Computed values

PBEsol run on Y8CuSe7 [I4/mmm], P substituting for Se (site 2 of 2), 1 in 14 finished: N(E) within ~0.4 eV of EF = 0.465 states/eV per atom